formula, space group, system, functional, remark, result
monoclinic LuCo3, C2/m, "Ni_Co (site 2 of 3), 1 of 27 replaced", DFT (PBEsol), -, energy of substitution -0.20 eV
BaGeAs, P-6m2, "(11-20) surface, 9.2 Å film", r2SCAN+SOC, doubtful: it includes the strain energy of another functional's geometry, E_surf 0.33 J m-2
Na5GaGe2, P21/m, -, DFT (PBEsol), -, cell volume per atom 26.2 Å3/atom
(110)-oriented orthorhombic GaAlNAs surface, P2221, film thickness 10.7 Å, TM, doubtful: it includes the strain energy of another functional's geometry, E_surf 0.45 J m-2
rhombohedral Pd4Ag, R-3m, "Va_Pd⁰ (next to 3 Ag and 9 Pd), 35-atom supercell", MS0, -, N(E) within ~0.4 eV of E_F 1.288 states/eV per atom
monoclinic In6Ga2As7Sb, Cm, -, DFT (r2SCAN), -, lattice constant a 7.421 Å; unit-cell parameter b 4.284 Å; c-axis lattice parameter 28.18 Å
(100)-oriented monoclinic Sc5Co surface, C2/m, film thickness 15.2 Å, HSEsol, -, calculated band gap 0.00 eV
(11-20)-oriented trigonal In2Al2PAs3 surface, P3m1, film thickness 10.3 Å, DFT (PBEsol), -, E_vac − E_CBM 3.95 eV